First-principles data

PdPt2Al (P4/mmm) by DFT-LDA (remark: doubtful: it includes the strain energy of another functional's geometry) → formation enthalpy -0.68 eV/atom
B-Ta2O5 (C2/c), -2% biaxial strain in the (100) plane by r²SCAN → electron effective mass m* 1.99 mₑ
Pd4PtNi5 (C2/m) by EAM (force field) (remark: without LO-TO splitting) → highest-frequency Γ mode without LO–TO splitting 255 1/cm
Al6Si5 (R-3c), +2% uniaxial strain along [0001] by MN12-SX → electron effective mass m* 0.26 mₑ
NbCr3Al2C2 (P3m1), -2% biaxial strain in the (0001) plane by r²SCAN → volume 11.5 A^3/atom
CrCo5 (P4/mmm) by rev-vdW-DF2+SOC → density of states within about 0.2 eV of the Fermi energy 1.411 states/eV per atom, maximum local spin moment 1.538 μB, maximum on-site orbital magnetic moment (absolute value) 0.067 μB
Hf4Fe3Zn (P4/mmm) by r²SCAN+rVV10 (remark: doubtful) → density of states within about 0.2 eV of the Fermi energy 0.299 states/eV per atom
Na2HgMnCl6 (R3), spins alternating (0001) planes by GGA-PBEsol → magnetic moment per atom 0.00 μB per atom
CoIrF6 (P-3) by PET-OMat-S (machine-learned potential) → volume 13.0 A^3/atom
Ba2Ag4CuGe3 (P-4m2), +0.5% biaxial strain in the (001) plane by r²SCAN (remark: doubtful) → density of states within about 0.2 eV of the Fermi energy 0.400 states/eV per atom
K2HfTaO6 (P4/mmm) by LDA (VWN) → density of states within about 0.2 eV of the Fermi energy 0.562 states/eV per atom
C6F8O4 (P-1), at 6 GPa by CHGNet 0.3.0+D3(BJ) (machine-learned potential) → volume 9.6 A^3/atom